Crystal & Symmetry & System & Method & Remark & Result \\
\hline
intermetallic TiCoAl4(010) surface & Amm2, No. 38 & 7.8 Å film & MACE-MPA-0 (machine-learned potential) & - & surface energy 1.48 J/m^2 \\
ZnCdHg2S3Se & Pm, No. 6 & - & r²SCAN & - & average volume per atom 24.9 Å^3/atom \\
intermetallic Au7In2Ga2 & C2/m, No. 12 & - & LDA & doubtful: it includes the strain energy of another functional's geometry & heat of formation -0.17 eV atom⁻¹ \\
intermetallic FeCo3Pt2Ni6 & Immm, No. 71 & - & r²SCAN & - & average distance between Co and its 12 nearest neighbours 2.543 Å \\
SbSeO & C2 & sheet, 1 layer & HLE17 & - & E_vac − E_VBM 6.35 eV \\
LiAlP2S6 & C2/c, No. 15 & - & HSE06+D3 & - & average interlayer distance d 5.958 Å \\
In2S & R-3m & neutral S vacancy, 24-atom cell & r²SCAN & - & density of states within about 0.4 eV of the Fermi energy 0.342 states/eV per atom \\
WPd5Cu4 & P4/mmm & neutral W-on-Cu antisite (site 1 of 2), 40-atom cell, from the pure elements & r²SCAN & - & formation energy 0.90 eV \\